First-principles data

NbCrN2 in Pmm2, #25
functional: DFT (PBEsol)
volume: 9.3 Å³/atom